Crystal, Case, Functional, Remark, Thermodynamic threshold energy at 0 K [eV]
dissociative electron attachment to gas-phase LuF3 yielding LuF2⁻ + F, -, B2GP-PLYP-D3(BJ)//ωB97X-D3(BJ), not checked against measurements, 5.05
dissociative electron attachment to gas-phase MoF2(OH) yielding F⁻ and MoF(OH), -, PBE0-D3(BJ)//ωB97X-D3(BJ), not checked against measurements, 2.17
gas-phase electron-impact dissociative ionization InH3(AsH3) + e⁻ → AsH3⁺ + InH3 + 2e⁻, -, PBE0-D3(BJ)//ωB97X-D3(BJ), not checked against measurements, 10.04
gas-phase electron-impact dissociative ionization SnH3 + e⁻ → SnH2⁺ (weakly bound complex) + H + 2e⁻, -, CCSD(T)//ωB97X-D3(BJ), not checked against measurements, 9.76
the gas-phase dissociative ionization e⁻ + SnHMe3 → SnMe3 + H⁺ + 2 e⁻, -, PBE0-D3(BJ)//ωB97X-D3(BJ), not checked against measurements, 16.76
the gas-phase dissociative ionization e⁻ + AlH3(PMe3) → AlH3⁺ + PMe3 + 2 e⁻, -, r²SCAN-D4//ωB97X-D3(BJ), not checked against measurements, 11.41
gas-phase dissociative ionization e⁻ + Ru(OMe) → Ru + OCH3⁺ (rearranged) + 2 e⁻, -, r²SCAN-D4//ωB97X-D3(BJ), not checked against measurements; an atom's spin-orbit lowering may be too small, 10.25
gas-phase dissociative electron attachment e⁻ + AlCpCl2 → AlCl2⁻ + Cp, -, PBE0-D3(BJ)//ωB97X-D3(BJ), not checked against measurements, 1.14
gas-phase dissociative ionization e⁻ + HfCp2H → HfCpH + Cp⁺ + 2 e⁻, -, ωB97M-V//ωB97X-D3(BJ), not checked against measurements; a ground state's spin is unsure; spin-contaminated; a structure keeps a stray imaginary mode, 13.18
dissociative electron attachment to gas-phase SeS producing Se⁻ and S, -, r²SCAN-D4//ωB97X-D3(BJ), not checked against measurements, 2.09
gas-phase dissociative electron attachment e⁻ + PGMEA → CH3OCH2CHCH3⁻ (as loosely held pieces) + OAc, parent molecule: 1-methoxy-2-propyl acetate, r²SCAN-D4//ωB97X-D3(BJ), not checked against measurements, 2.31
gas-phase dissociative electron attachment e⁻ + SiMe3F → SiMe3⁻ + F, -, B2GP-PLYP-D3(BJ)//ωB97X-D3(BJ), not checked against measurements, 6.04